Calculated properties

r²SCAN gives a chromium dopant on a silicon site in sinoite (disilicon dinitride oxide) (net spin moment: 1 μB for charge +1, 2 μB for charge 0) a ΔQ (+1/0) of 1.14 amu^½ Å and a largest shift in atomic position between the relaxed +1 and 0 charge states of 0.12 Å.
HISS predicts that a cadmium dopant on a zirconium site in monoclinic zirconium oxide in P21/c (net spin moment: 2 μB for charge +2, 1 μB for charge +1) (remark: the same atoms are lower as another defect) has a ΔQ (+2/+1) of 3.03 amu^½ Å and a largest shift in atomic position between the relaxed +2 and +1 charge states of 0.17 Å.
HISS predicts that interstitial W in monoclinic HfO2 in P21/c (net spin 1 μB at charge -3 and 0 μB at charge -4) (remark: one charge is never the lowest (negative U)) has a ΔQ (-3/-4) of 7.25 amu^½ Å and a largest shift in atomic position between the relaxed -3 and -4 charge states of 0.39 Å.
r²SCAN predicts that the indium–tin complex (In_Si–Sn_Si) in silicon (net spin moment: 1 μB for charge 0, 0 μB for charge -1) (remark: the pair isn't bound at some charges) has a ΔQ (0/-1) of 1.28 amu^½ Å and a largest shift in atomic position between the relaxed 0 and -1 charge states of 0.06 Å.